Formula; Functional; Remark; Thermochemical threshold energy at 0 K [eV]
e + FeCl(CO)4 → CO + FeCl(CO)3+ + 2e (dissociative ionization, gas phase); ωB97M-V//ωB97X-D3(BJ); "not checked against measurements; far from the other functionals"; 8.26